Formula, Space group, System, Method, Potential energy over the perfect crystal's (at 269.81 fs) [eV], Potential energy over the perfect crystal's (at 405.25 fs) [eV], Potential energy over the perfect crystal's (at 609.22 fs) [eV]
SiC, #186, "lattice C atom given an initial recoil energy, one simulation of a 67.5 eV primary knock-on atom with 4 bonds to Si on one of the crystallographically distinct 4H sites, supercell of 192 atoms at 0 K, launched in the [0.01 0.04 -0.05 1] direction, 69° from head-on to a bonded atom, along a line missing the silicon atom 3.1 Å ahead by 0.1 Å", r²SCAN molecular dynamics, 23.17, 18.97, 14.21